Calculated properties

Within DFT (r2SCAN), CaZnZr2N4 (space group Cmcm) is found to have a rate of change of the band gap with pressure of -16.2 meV/GPa, a theoretical change in band gap per unit volumetric strain of 2.66 eV, a theoretical V(∂E_g^dir/∂V) of 2.47 eV and a bulk modulus of 164 GPa.
C12H13N3O4 (space group Cc, #9) was studied in r2SCAN+rVV10, where its rate of change of the band gap with pressure equals -87.7 meV/GPa, its theoretical change in band gap per unit volumetric strain equals 1.15 eV, its theoretical V(∂E_g^dir/∂V) equals 1.35 eV and its bulk modulus equals 13.1 GPa.
In2S6Zn3 (space group P3m1, #156) was studied in r2SCAN+rVV10, where its rate of change of the band gap with pressure equals 83.1 meV/GPa, its theoretical change in band gap per unit volumetric strain equals -5.63 eV, its theoretical V(∂E_g^dir/∂V) equals -5.63 eV and its bulk modulus equals 67.8 GPa.
Cu2NiO4 (space group C2/m, #12) was studied in r2SCAN+U, where its rate of change of the band gap with pressure equals -47.0 meV/GPa, its theoretical change in band gap per unit volumetric strain equals 3.59 eV, its theoretical V(∂E_g^dir/∂V) equals 3.93 eV, its d(log moment)/d(log volume) equals 0.08 and its bulk modulus equals 76.4 GPa.